Computed values

When the recoil ejection of Cl from the surface of hydroxylated monoclinic HfO2(-111), with 2.3 terminal OH and 2.3 bridging OH per nm², then modified (OH replaced by Cl: 3.1 per nm²) (kick along the outward normal to the Cl atom, which has 2 Cl-Hf bonds to the surface and lies 0.28 Å below the highest atom, 1.31 nm² cell at 0 K) is calculated with r2SCAN (remark: not checked against measurements), the unrelaxed binding energy of Cl (cost of removal as a neutral atom, all atoms fixed) is 5.69 eV.
When the recoil ejection of N from the surface of clean TiN(100) surface (kick 50° from the outward normal at a random open azimuth to the N atom, which has 5 N-Ti bonds to the surface and is outermost, 0.71 nm² cell at 0 K) is calculated with r2SCAN (remark: not checked against measurements), the unrelaxed binding energy of N (cost of removal as a neutral atom, all atoms fixed) is 8.37 eV.
We ran r2SCAN on the recoil ejection of AlF from the surface of fluorinated α-Al2O3(1-102), with 8.2 terminal F and 8.2 bridging F per nm² (kick along the outward normal to the group AlF as a whole with ligands that it shared with its neighbours, which has 5 Al-O and 2 F-Al bonds to the surface and whose Al lies 3.19 Å below the highest atom, 1.22 nm² cell at 0 K) (remark: not checked against measurements) and found that its energy to remove a neutral AlF fragment to infinity without any relaxation is 14.90 eV.
When the recoil ejection of H from the surface of hydrogen-terminated silicon (111) surface with one H on each topmost atom (kick along the outward normal to the H atom, which has 1 H-Si bond to the surface and is outermost, 1.15 nm² cell at 0 K) is calculated with RPBE on r2SCAN geometries (remark: the same calculation in r2SCAN missed its lab check on differences between elements' cohesive energies), the unrelaxed binding energy of H (cost of removal as a neutral atom, all atoms fixed) is 3.36 eV.